Computed values

- InGaO3 II: r²SCAN density 6.71 g/cm³, energy above competing phases -2 meV/atom, cohesive energy 4.72 eV/atom